AgScP2Se6 (space group P-31c) was studied in r2SCAN, where its formation energy equals -0.64 eV/atom.
Within PBE, GdAg2 (space group I4/mmm) is found to have a net magnetic moment of 0.00 μB/atom.